First-principles data

r2SCAN+rVV10 predicts that an N atom (in C10H24N3W; bonded to C and W, and to 2 Mo of the surface) of reacted W(NtBu)2(NMe2)2 (split into C10H24N3W (on Mo) and C2H6N (on Mo)) on bare Mo(110) surface (surface coverage 0.65 nm⁻²) (remark: other products may be lower) has a bond length N-C of 1.51 Å, a bond length N-W of 1.95 Å, a shortest bond length N-Mo (to the surface) of 2.22 Å, a longest bond length N-Mo (to the surface) of 2.34 Å and a height above the adsorbate-free surface's top heavy atom of 2.0 Å.